First-principles data

| formula | space group | case | method | result |
|---|---|---|---|---|
| Sc3CuO6 (scandium copper oxide) | P-1 | +1.5% (010) biaxial strain | DFT (LDA) | computed minimum direct energy gap 0.709 eV |
| NiMoO3 (nickel molybdenum oxide) | R-3 | +2% (0001) biaxial strain | DFT-PBEsol | lowest q = 0 optical phonon frequency ν_opt (minus sign if imaginary) -122.0 cm-1 |
| Ta4NiCo | I422 | - | optB88-vdW | average volume per atom 16 Å^3/atom |
| Cd7SeTe6 | R3m | - | DFT-PBEsol | B0 42 GPa |